Computed values

formula, symmetry, case, theory, remark, result, expt.
CaCu5-type SrCu5, P6/mmm, -1% biaxial strain in the (0001) plane, PET-OMAD-S (machine-learned potential), without LO-TO splitting, top zone-centre optical mode 243 1/cm, -
YHF, F-43m, -, GGA-PBE, -, formation energy -1.94 eV/atom, -
TiVSnS₆, -, 2D slab, GGA-PBE, -, electron work function 5.81 eV, -
WSnS₄, "Imma, orthorhombic", [010] axis strained uniaxially by +0.5%, PET-OMat-S (machine-learned potential), -, volume 23.8 Å3/atom, -
LaPd2Ge2, I4/mmm, +3% uniaxial strain along [100], SevenNet-0 (machine-learned potential), -, volume 20.1 Å3/atom, -
Ag₅PdSn₂, "Pmm2, orthorhombic", -, MACE-MPA-0 (machine-learned potential), -, isotropic shear modulus μ (Hill approximation) 19.59 GPa; Young's modulus (Voigt–Reuss–Hill average) 53.87 GPa; polycrystalline Poisson's ratio ν (Hill average) 0.375; longitudinal acoustic velocity (polycrystalline average) 3.177 km s⁻¹; aggregate shear-wave velocity VS 1.421 km s⁻¹; elastic Debye temperature θD 179.2 K, -
TaNbO5, P2/m, -, r²SCAN, -, minimum first-shell distance around O 1.921 angstrom; longest O–neighbour distance in the first coordination sphere 2.094 angstrom, -
CdS, P63mc, on the lattice of CdSe, r²SCAN, -, calculated minimum vertical band gap 1.282 eV, unstrained CdS (P63mc): band gap 2.42 eV (bulk)